MoSi2 (#139), (213) face, axes: 3.2 × 3.2 × 7.9 Å; RPBE//rev-vdW-DF2 (remark: not checked against measurements); WF 4.07 eV [observed: MoSi2 (I4/mmm): work function = 4.73 eV]